Calculated properties

Li2AgF3 (C2/m) by GGA-PBE -> E_form -2.22 eV/atom
HfTiSi4 (Amm2), +0.75% uniaxial strain along [100] by PET-OMat-S (machine-learned potential) -> V/N 15.5 Å³ per atom
RbLaTiNbO6 (F-43m), on the lattice of KLaTiNbO6 by GGA-PBEsol -> calculated energy gap 0.00 eV
Ba2BiTaO6 (I4/m), +2.4% [001] uniaxial strain by PET-OMAD-S (machine-learned potential) (remark: without LO-TO splitting) -> top zone-centre optical mode 737 1/cm
InAlN2 (P3m1), -1% biaxial strain in the (0001) plane by GGA-PBE (remark: without LO-TO splitting) -> top zone-centre optical mode 702 1/cm
Ca2BiTaO6 (I4/m) by MACE-MPA-0 (machine-learned potential) -> V/N 14.6 Å³ per atom
Zr2NbSiO8 (Cmmm) by GGA-PBE -> V/N 11.5 Å³ per atom
ZrMoC2 (P4/mmm), -1.5% (001) biaxial strain by MS2 -> electronic density of states near the Fermi level (within about 0.2 eV) 0.408 states/eV per atom, Fermi-surface average of v_F 6.421 10⁵ m/s
CsRbZrF6 (P-3m1), +1.5% uniaxial strain along [1-100] by GGA-PBE -> electron effective mass 3.54 m₀
TaNb4CrN6 (P3m1), +0.8% [11-20] uniaxial strain by GGA-PBEsol -> electronic density of states near the Fermi level (within about 0.4 eV) 0.305 states/eV per atom, strain energy E_s 1.013 meV per atom, applied uniaxial stress (σ > 0 for tension) 4.218 GPa
SnSSe (P63mc), +1.5% (0001) biaxial strain by PBE0@PBE -> calculated lowest direct band-gap energy E_dir 2.286 eV
TiSe2 (P42/nmc), under 4 GPa pressure by GGA-PBEsol -> a 4.351 Å, c lattice constant 6.267 Å, D_calc 5.762 g/cm³, avg. NN distance r_NN 2.524 Å, average Se-site bond length (2 nearest neighbors) 2.524 Å [measured: TiSe2 (hexagonal, P-3m1) at ambient pressure: density 5.26 g/cm³]
B2 TiCo (Pm-3m) by BLYP -> V/N 13.7 Å³ per atom
Al2TeSe (R3m) by PBE+D3(BJ) -> V/N 27.4 Å³ per atom
GeSi5N8 (Pm), +0.75% (001) biaxial strain by PET-OMat-S (machine-learned potential) -> strain energy E_s 1.604 meV per atom, mean in-plane stress (negative in compression) 3.114 GPa
WReS2Te2 (P-6m2) by GGA-PBE -> electronic density of states near the Fermi level (within about 0.2 eV) 0.403 states/eV per atom